Calculated properties

[hybrid DFT (HSE06)] Ga2Ag2TeS3 in C2, monoclinic: AgGaS2–AgGaTe2 mixing energy (I-42d endmembers as reference) = 26.03 meV per atom
[DFT (r2SCAN)] GaAgTeS in I2_12_12_1, orthorhombic: AgGaS2–AgGaTe2 mixing energy (I-42d endmembers as reference) = 36.63 meV per atom